First-principles data

When the (110) Rh$_3$Nb surface in Pm$\bar{3}$m is calculated with r²SCAN+rVV10, the γ$_{surf}$ is 3.14 J/m².

When the (100) rocksalt CeN surface is calculated with r²SCAN+rVV10, the γ$_{surf}$ is 1.15 J/m².

When the (010) SnLaKH surface in Cmcm is calculated with r²SCAN, the γ$_{surf}$ is 0.17 J/m².

We ran r²SCAN+rVV10 on the (100) GaPtThGe$_2$ surface in I4mm and found that its γ$_{surf}$ is 1.09 J/m².